Simulation summary

compound & symmetry & system & functional & remark & highest phonon wavenumber at q = 0 (without LO–TO splitting) [cm⁻¹] \\
\hline
Hg$_2$ZnSeTe$_2$ & Imm2 & at a pressure of 4.5 GPa & Stillinger-Weber (force field) & without LO-TO splitting & 315 \\
NaCaScF6 & P3 & - & r²SCAN & without LO-TO splitting & 457 \\
Ti$_4$GaSiN$_2$ & P$\bar{6}$m2 & - & PET-OMat-S (machine-learned potential) & without LO-TO splitting & 585 \\
CSi7 & R3 & - & GGA-PBEsol & doubtful: the cells may differ in a second way, such as a distortion that only some of them made, so their differences needn't come from the stated change; without LO-TO splitting & 612 \\